La5Ni6Ga11 (space group Cmmm, No. 65) was studied in r²SCAN, where its occupation n_5d per La atom equals 2.3, its occupied La 5d band center relative to the Fermi level equals -2.84 eV, its occupation n_4f per La atom equals 0.2, its occupied La 4f band center relative to the Fermi level equals -1.76 eV, its occupation n_3d per Ni atom equals 8.8 and its occupied Ni 3d band center relative to the Fermi level equals -2.13 eV. Within r2SCAN+U, BaY2CuO5 (space group Pnma) is found to have an occupation n_5p per Ba atom of 5.9, a barycentre of the filled part of the Ba 5p band referenced to the valence band edge Ev of -10.99 eV, an occupation n_4d per Y atom of 1.3, a barycentre of the filled part of the Y 4d band referenced to the valence band edge Ev of -2.61 eV, an occupation n_3d per Cu atom of 9.2 and a barycentre of the filled part of the Cu 3d band referenced to the valence band edge Ev of -3.49 eV. Within r2SCAN+U, La2NiScO6 (space group P21/c) is found to have an occupation n_5d per La atom of 1.1, a barycentre of the filled part of the La 5d band referenced to the valence band edge Ev of -2.67 eV, an occupation n_4f per La atom of 0.2, a barycentre of the filled part of the La 4f band referenced to the valence band edge Ev of -1.78 eV, an occupation n_3d per Ni atom of 8.0 and a barycentre of the filled part of the Ni 3d band referenced to the valence band edge Ev of -3.31 eV. Sc2Zr2SbAs (space group I4mm) was studied in r²SCAN, where its occupation n_5p per Sb atom equals 3.9, its occupied Sb 5p band center relative to the Fermi level equals -3.49 eV, its occupation n_4s per As atom equals 1.6, its occupied As 4s band center relative to the Fermi level equals -11.58 eV, its occupation n_4p per As atom equals 4.0 and its occupied As 4p band center relative to the Fermi level equals -3.66 eV. Within r2SCAN+rVV10, BaPdZnSb2 (space group P4/nmm, No. 129) is found to have an occupation n_5p per Ba atom of 6.0, an occupied Ba 5p band center relative to the Fermi level of -14.00 eV, an occupation n_4d per Pd atom of 9.4, an occupied Pd 4d band center relative to the Fermi level of -3.39 eV, an occupation n_3d per Zn atom of 10 and an occupied Zn 3d band center relative to the Fermi level of -7.90 eV. Within r²SCAN, Mg2Ni3Ge (space group R-3m, No. 166) is found to have an occupation n_3d per Ni atom of 9.0, an occupied Ni 3d band center relative to the Fermi level of -1.87 eV, an occupation n_4s per Ge atom of 1.5, an occupied Ge 4s band center relative to the Fermi level of -9.73 eV, an occupation n_4p per Ge atom of 3.5 and an occupied Ge 4p band center relative to the Fermi level of -4.33 eV. Within r2SCAN+U+rVV10, NaW2O2Br6 (space group Imm2, No. 44) is found to have an occupation n_5d per W atom of 3.8, an occupied W 5d band center relative to the Fermi level of -4.57 eV, an occupation n_2p per O atom of 4.8, an occupied O 2p band center relative to the Fermi level of -5.48 eV, an occupation n_4p per Br atom of 5.3 and an occupied Br 4p band center relative to the Fermi level of -3.26 eV. Within r²SCAN, La5Ga2P (space group Pnma, No. 62) is found to have an occupation n_4p per Ga atom of 2.2, an occupied Ga 4p band center relative to the Fermi level of -0.99 eV, an occupation n_3p per P atom of 3.7 and an occupied P 3p band center relative to the Fermi level of -3.00 eV. MoCo10B3 (space group Fm-3m, No. 225) was studied in r²SCAN, where its occupation n_4d per Mo atom equals 5.3, its occupied Mo 4d band center relative to the Fermi level equals -3.40 eV, its occupation n_3d per Co atom equals 7.8, its occupied Co 3d band center relative to the Fermi level equals -2.59 eV, its occupation n_2p per B atom equals 2.9 and its occupied B 2p band center relative to the Fermi level equals -4.66 eV. LiSr2InI6 (space group R3, No. 146) was studied in r2SCAN+rVV10, where its occupation n_5s per In atom equals 2.0, its barycentre of the filled part of the In 5s band referenced to the valence band edge Ev equals -2.58 eV, its occupation n_5p per In atom equals 1.0, its occupation n_5p per I atom equals 5.6 and its barycentre of the filled part of the I 5p band referenced to the valence band edge Ev equals -2.02 eV. C18H16ClNO (space group P21, No. 4) was studied in r2SCAN+rVV10, where its occupation n_2p per C atom equals 2.8, its barycentre of the filled part of the C 2p band referenced to the valence band edge Ev equals -4.65 eV, its occupation n_1s per H atom equals 0.7, its barycentre of the filled part of the H 1s band referenced to the valence band edge Ev equals -5.47 eV, its occupation n_2p per O atom equals 4.3 and its barycentre of the filled part of the O 2p band referenced to the valence band edge Ev equals -3.77 eV. Within r²SCAN, NdAuSb (space group P63/mmc) is found to have an occupation n_5p per Sb atom of 3.8 and an occupied Sb 5p band center relative to the Fermi level of -3.44 eV. Within r²SCAN, Nb3Mn8Ga (space group P3m1, No. 156) is found to have an occupation n_4p per Ga atom of 2.7 and an occupied Ga 4p band center relative to the Fermi level of -3.37 eV. Within r2SCAN+U, Pu3Cl3F5 (space group P-62m, No. 189) is found to have an occupation n_2p per F atom of 5.5 and an occupied F 2p band center relative to the Fermi level of -7.58 eV. Pd8Si2Se (space group C2/m, No. 12) was studied in r²SCAN, where its occupation n_4d per Pd atom equals 9.3, its occupied Pd 4d band center relative to the Fermi level equals -3.12 eV, its occupation n_3p per Si atom equals 2.6, its occupied Si 3p band center relative to the Fermi level equals -4.76 eV, its occupation n_4p per Se atom equals 4.3 and its occupied Se 4p band center relative to the Fermi level equals -5.00 eV. Within r²SCAN, HfZrPdZn (space group P4mm, No. 99) is found to have an occupation n_5d per Hf atom of 3.2, an occupied Hf 5d band center relative to the Fermi level of -2.55 eV, an occupation n_4d per Zr atom of 3.2, an occupied Zr 4d band center relative to the Fermi level of -1.90 eV, an occupation n_4d per Pd atom of 9.2 and an occupied Pd 4d band center relative to the Fermi level of -4.02 eV.